Simulation summary

## triclinic TiNb4WC4 (space group P-1)
r2SCAN results
a-axis lattice constant: 3.129 Å
b-axis length: 5.419 Å
c-axis lattice parameter: 7.593 Å

## rhombohedral Cs3Rb2AuSb2 (space group R-3m)
HSE06 results
calculated band gap: 1.5 eV

## Nb3WSi2C6 (space group P3m1), Al substituting for Si (site 1 of 2), 1 in 6
HSEsol results
density of states N(E) averaged over approximately E_F ± 0.4 eV: 0.301 states/eV per atom

## monoclinic Zr2TaS6 (space group C2/m), two-dimensional crystal, thickness 1 layer
r2SCAN results
density of states N(E) averaged over approximately E_F ± 0.2 eV: 0.336 states/eV per atom

## orthorhombic IrAsTe (space group Pmn21)
HSE06 results
calculated maximum gap around the Fermi energy: 0.621 eV
calculated gap between the highest occupied and lowest unoccupied levels: 0.621 eV

## tetragonal V8Au(100) (space group I4/mmm), 8.9-Å-thick slab
r2SCAN results
remark: doubtful
calculated band gap: 0.0 eV

## L12 NbIr3, Li substituting for Nb (Li_Nb), sublattice concentration 1/8
r2SCAN results
remark: doubtful
substitution energy: 2.3 eV

## PuRu2 (space group Fd-3m), neutral Ru-on-Pu antisite, 24-atom cell
r2SCAN results
remark: doubtful
density of states N(E) averaged over approximately E_F ± 0.4 eV: 1.396 states/eV per atom
spin polarization around the Fermi energy: 51.82 %
net spin magnetisation per cell: 22.67 Bohr magnetons
maximum spin magnetic moment on a single atom: 4.916 Bohr magnetons

## orthorhombic Y2Au(010) (space group Pnma), 14.7-Å-thick slab
HSE06 results
work function: 3.3 eV

## AcOCl (space group P4/nmm), (100) surface, 8.4 Å film
HSE06 results
ionization potential (IP): 6.2 eV

## 2H-niobium diselenide, Te substituting for Se (Te_Se), sublattice concentration 1/16
optB88-vdW results
remark: doubtful: the cells may differ in a second way, such as a distortion that only some of them made, so their differences needn't come from the stated change
density of states N(E) averaged over approximately E_F ± 0.4 eV: 0.714 states/eV per atom

## ZrRhPdAl (space group I-4m2), (100) surface, 8.3 Å film
optB86b-vdW results
remark: doubtful: it includes the strain energy of another functional's geometry
γ_surf: 2.0 J/m2

## triclinic In2Al5GeSb6 (space group P1), well-separated dopants
PBEsol results
remark: doubtful: the reference from which the result counts may be unsound
pair interaction energy (negative = attractive): 0.081 eV

## Co3Ag3Cu (space group R3m), (11-20) surface, 6.7 Å film
LDA results
remark: doubtful: it includes the strain energy of another functional's geometry
γ_surf: 1.9 J/m2

## monoclinic BeSb2 (space group C2/c), Te substituting for Sb (Te_Sb) (site 2 of 5), sublattice concentration 1/32
r2SCAN results
substitution energy: 0.3 eV

## Au6Ag5In, thin (001)-oriented layer, ~12 Å thick ({110} of the parent tetragonal lattice), outermost Au replaced by Cu
HSE06 results
calculated band gap: 0.0 eV

## orthorhombic Co3NiCu3(010) (space group Imm2), 5.2-Å-thick slab
PBEsol results
mean NN distance: 2.413 Å
geometric slab thickness excluding atomic radii: 3.532 Å
min. internuclear distance: 2.318 Å

## hexagonal strontium oxide(10-11) (space group P63/mmc), 14.9-Å-thick slab
HSE06 results
γ_surf: 1.0 J/m2

## monoclinic Tl3In2I5 (space group C2/m), neutral I interstitial (I_i), 30-atom supercell, referenced to the pure elements
SOGGA results
remark: doubtful: it includes the strain energy of another functional's geometry
formation enthalpy: 0.0 eV

## tetragonal HfZr3N4(110) (space group P4/mmm), 9.1-Å-thick slab
HSE06 results
calculated band gap: 0.0 eV

## BaMg7Al5 (space group Cm), neutral Mg vacancy (next to 6 Al, 1 Ba and 7 Mg), 26-atom cell
PBEsol results
density of states N(E) averaged over approximately E_F ± 0.4 eV: 0.432 states/eV per atom

## orthorhombic ScAsTe(010) (space group Pnma), 9.7-Å-thick slab
PBEsol results
γ_surf: 1.1 J/m2

## Au2AlGaS4 (space group I222)
HSE06+D3 results
avg. distance from Ga to its 4 NNs: 2.298 Å

## monoclinic FePt3Ga(001) (space group C2/c), 4.4-Å-thick slab
HSE06 results
remark: doubtful: it includes the strain energy of another functional's geometry
γ_surf: 1.5 J/m2